HSE06 on r2SCAN geometries predicts that an O atom (bonded to 2 In and 1 Ga; 2.82 Å from the defect) at an O vacancy holding one H (charge -1; as H on metal; the missing O was bonded to 2 In, 1 Ga and 1 Zn; nearest metals Ga at 1.8 Å, Zn at 1.9 Å, In at 2.3 Å, In at 3.5 Å and In at 3.6 Å) in a-InGaZnO4 cooled at a rate of 270 × 10¹² K/s (remark: such values missed their lab check; a learned potential made the glass; metals trap two of the electrons, and in HSE06 such forms are almost never as stable as charge +1; includes a lasting rearrangement of the glass) has a ¹⁷O quadrupole coupling constant (C_Q) of 5.88 MHz.